Simulation summary

formula	symmetry	method	E_form [eV/atom]
FeCoW2O8	P2	PBE	-1.7